DFT-r2SCAN gives interstitial H in amorphous InGaZnO4 (charge -1, with H bonded to In at 1.79 Å, In at 1.79 Å, and 2.45 Å from the nearest O) (remark: a learned potential made the glass; this method's wavenumbers just missed their lab check) a highest harmonic wavenumber of H of 2026 1/cm and a net charge on H by Bader partitioning of -0.43 e.